Compound & Symmetry & Method & Calculated bandgap [eV] & experiment \\
\hline
cadmium oxide & P6$_3$/mmc, hexagonal & HSE & 1.1 & CdO (Fm-3m): optical gap = 2.3 eV (undoped) \\
Sr2Pt2Cu & Immm & r²SCAN & 0.0 & - \\